Computed values

Crystal & Symmetry & System & Functional & Remark & Result \\
\hline
trigonal La2AgIn3 & P3m1 & at 1.5 GPa & r²SCAN & - & lowest optical phonon at the zone centre (negative if imaginary) 75.99 cm⁻¹ \\
tetragonal MnIr8 & I4/mmm & - & MS-PBEl & - & density of states within about 0.2 eV of the Fermi level 0.862 states/eV per atom; spin polarisation near the Fermi level -0.63 %; largest spin moment on one atom 2.996 μB \\
cubic perovskite BaMoO3 & Pm-3m & +1.2% biaxial strain in the (001) plane & PET-MAD-S 1.6 (machine-learned potential) & - & volume 13 Å³/atom \\
Nowotny–Juza LiZnN & - & - & PBEsol & - & Poisson's ratio (Hill average) 0.204; longitudinal speed of sound in a polycrystal 7.078 km/s; transverse speed of sound in a polycrystal 4.314 km/s; elastic Debye temperature 668.4 K \\
rhombohedral In2Ga3As3Sb2 & R3m & - & r²SCAN & - & density 5.469 g/cm³; mean distance to the nearest neighbour 2.559 Å; lattice constant a 4.263 Å; lattice constant c 52.50 Å; mean distance from the As site to its 4 nearest neighbours 2.568 Å \\
monoclinic Lu7InO12 & Pm & - & AK13 & - & mean electronic relative permittivity 4.421; long-wavelength refractive index (mean over directions) 2.103 \\
TiCoAgCu & P4mm & - & OFR2 & - & formation energy 0.0 eV/atom \\
cubic Ba2RuZnO6 & Fm-3m & +1% uniaxial strain along [111] & CHGNet 0.3.0 (machine-learned potential) & not the ground state & volume 14 Å³/atom \\